InGaZnO4 in the amorphous state, O atom (bonded to 2 In, 1 Ga and 1 Zn; 3.70 Å from the defect) at interstitial H (charge +1; as a hydroxyl; nearest metals Zn at 2.5 Å, Zn at 2.5 Å, In at 2.6 Å, In at 2.8 Å and In at 3.1 Å)
functional: DFT (r2SCAN)
remark: such values missed their lab check; a learned potential made the glass; includes a lasting rearrangement of the glass
¹⁷O C_Q: 1.80 MHz
quadrupole asymmetry parameter η: 0.63

AlCl3/α-cristobalite SiO2(101), surface groups: 2.4 OSiMe3 nm⁻² + 2.4 OH nm⁻², coverage 0.61 × 10¹⁴ cm⁻², molecular state
functional: r²SCAN+rVV10
remark: not checked against measurements; distant slab atoms move, so it may depend on the cell's size; one of several forms of this termination; counts from the monomer, though the vapour can be largely dimers
adsorption energy (negative if bound): -1.59 eV

non-crystalline Ga-Zn oxide of metal composition Ga:Zn = 2:1, Ga atom (neighbours O at 1.82, 1.87 and 1.89 Å; H at 1.57 Å; nearest metal Ga at 2.85 Å; 1.57 Å from the defect) at an O vacancy holding one H (charge +1; as H on metal; the missing O was bonded to 2 Ga and 1 Zn; nearest metals Ga at 1.8 Å, Zn at 2.0 Å, Ga at 2.5 Å, Zn at 3.1 Å and Ga at 3.3 Å)
functional: LAK ΔSCF on r²SCAN geometries
remark: not checked against measurements; a learned potential made the glass; without the cell's charged background, about 0.2 eV higher per unit of positive charge
XPS chemical shift ΔE_b of the Ga 2p level relative to its mean in the defect-free film: -0.06 eV

gaseous CoCl2(AsH3), name: (arsine)dichlorocobalt
functional: ωB97X-D3(BJ)
Hirshfeld charge on Co: 0.30 e
Hirshfeld charge q(Cl) per atom: -0.30 e
Hirshfeld charge on the arsine ligand: 0.30 e
Hirshfeld spin population on the Co atom: 2.64
integrated spin density on each Cl atom (Hirshfeld partitioning): 0.14
Hirshfeld spin population on the arsine ligand: 0.10